{"compound": "InGaZnO₄ (amorphous)", "system": "Zn atom (with a share of the trapped electrons; neighbours O at 2.01, 2.02, 2.20 and 2.35 Å; nearest metal Zn at 2.38 Å; 4.31 Å from the defect) at interstitial H (charge -1; as a hydroxyl; nearest metals Zn at 2.5 Å, Ga at 2.7 Å, Zn at 2.7 Å, In at 2.8 Å and Zn at 2.8 Å)", "method": "r2SCAN", "remark": "a learned potential made the glass; metals trap two of the electrons, and in HSE06 such forms are almost never as stable as charge +1; includes a lasting rearrangement of the glass", "n_s(defect) − n_s(no defect) within the same atom's sphere": 0.07}